Simulation summary

bilayer of VIrTe4 | r2SCAN+rVV10 | interlayer normal stiffness 72.5 GPa/nm | shear-mode force constant per unit area 23.6 GPa/nm | interlayer gap between outermost atomic planes 2.70 Å
bilayer MoCu2Se4 | r2SCAN+rVV10 | interlayer normal stiffness 56.4 GPa/nm | shear-mode force constant per unit area 22.9 GPa/nm | interlayer gap between outermost atomic planes 2.57 Å
bilayer MoSSe | r2SCAN+rVV10 | interlayer normal stiffness 73.0 GPa/nm | shear-mode force constant per unit area 23.8 GPa/nm | interlayer gap between outermost atomic planes 3.18 Å
bilayer of InSiTe3 | r2SCAN+rVV10 | interlayer normal stiffness 39.6 GPa/nm | shear-mode force constant per unit area 12.7 GPa/nm | interlayer gap between outermost atomic planes 3.43 Å